## CaSbO(AsO4) in #19
r2SCAN results
calculated band gap: 3.93 eV

## Mn5Ga3 in Cmmm
r2SCAN results
remark: metallic, and in good metals electrons carry most of the heat
bulk/shear modulus ratio: 1.42
longitudinal wave velocity: 4.61 km s⁻¹
transverse speed of sound: 2.78 km s⁻¹
mean acoustic wave velocity: 3.07 km s⁻¹
Debye temperature: 378 K
κph,min: 0.97 W m⁻¹ K⁻¹

## Na3LaPu2S6 in C2/m
r2SCAN results
magnetization M: 0.83 μ_B/atom

## BaCuBS3 in C2/m
r2SCAN results
VB1–VB2 splitting: 0.19 eV

## LaScSb in #139
r2SCAN+rVV10 results
log-log slope of magnetic moment versus volume: 0.34
inverse volume compressibility: 64.6 GPa

## Y4SnTeSe2 in #10
r2SCAN+rVV10 results
G-modulus: 42.2 GPa
tensile modulus: 106 GPa
Poisson's ratio: 0.25
calculated density: 5.93 g/cc
inverse volume compressibility: 70.9 GPa
universal anisotropy: 1.4

## Nb14MoPt in #123
r2SCAN results
DOS at the Fermi level: 0.87 per eV per atom

## RbMgInP2 in #12
r2SCAN+rVV10 results
electron density-of-states effective mass: 0.24 m0
Nc at 300 K: 3e+18 cm⁻³
CB1–CB2 separation: 0.90 eV
valence-band hole effective mass: 1.1 m0
m*_DOS,h: 2.7 m0
300 K effective density of valence-band states NV: 1.1e+20 cm⁻³

## SrGeSe2 in C2/c
r2SCAN+rVV10 results
Ge 4s orbital occupancy per atom: 1.9
Ge 4s-band center vs. VBM (occupied states): -6.55 eV
Ge 4p orbital occupancy per atom: 2.0
Se 4p orbital occupancy per atom: 4.9
Se 4p-band center vs. VBM (occupied states): -2.29 eV

## BaGe4O9 in P321
r2SCAN results
G-modulus: 49.1 GPa
tensile modulus: 126 GPa
Poisson's ratio: 0.29
calculated density: 5.10 g/cc
inverse volume compressibility: 98.8 GPa
universal anisotropy: 0.08
measured: BaGe4O9 (hexagonal): density 5.09 g/cm³

## layered Li2MnO3 in #12
r2SCAN+U shifted to the HSE06 gap results
n(589 nm, E ⊥ ab): 2.17
refractive index at 589 nm for light polarized along b: 2.33
refractive index along the a axis at 589 nm: 2.34

## ZnTi(BO3)2 in P21/c
r2SCAN results
average volume per atom: 9.4 Å3/atom

## RuZn7 in #225
r2SCAN results
L*: 82
colour parameter a*: -4
b* coordinate in CIELAB colour space: 2
CIELAB chroma C*: 5

## La3Ga4Ge in I4/mcm
r2SCAN results
average Bader volume per La atom: 23.9 Å3
average Bader volume per Ga atom: 24.3 Å3
average Bader volume per Ge atom: 30.0 Å3

## BaHo2NiO5 in Immm
r2SCAN+U results
11 component of the elastic stiffness tensor in Voigt notation: 300 GPa
12 component of the elastic stiffness tensor in Voigt notation: 55.6 GPa
13 component of the elastic stiffness tensor in Voigt notation: 119 GPa
22 component of the elastic stiffness tensor in Voigt notation: 292 GPa
23 component of the elastic stiffness tensor in Voigt notation: 74.7 GPa
33 component of the elastic stiffness tensor in Voigt notation: 261 GPa

## Sr2Rh3 in #64
r2SCAN results
bulk modulus B: 77 GPa

## Rb2SrCl4 in #55
HSE06 results
calculated band gap: 6.35 eV

## MnGa2S4 in #121
r2SCAN results
first-neighbor distance r(Ga–S): 2.29 angstrom
first-neighbor distance r(Mn–S): 2.41 angstrom

## Fe7Ti5O18 in P1
r2SCAN+U results
magnetization M: 0.67 μ_B/atom

## HfAu6Zn5 in #10
r2SCAN results
calculated band gap: 0.00 eV

## K2AcBiS4 in #10
r2SCAN+rVV10 results
avg. Bader charge (K): 0.81 e
avg. Bader charge (Bi): 1.37 e
avg. Bader charge (Ac): 2.05 e
avg. Bader charge (S): -1.26 e

## BaCd(CO3)2 in #148
r2SCAN results
m* of holes parallel to the (001) plane: 3.6 m0
m*h,∥c: 6.2 m0

## BaCaIn2Sn2 in #164
r2SCAN results
interband part of Im ε(ω) at a photon energy of 3 eV: 15
interband part of Im ε(ω) at a photon energy of 5 eV: 6.2

## CuMoC2O4NH5 in #2
r2SCAN results
electron effective mass: 20.00 m0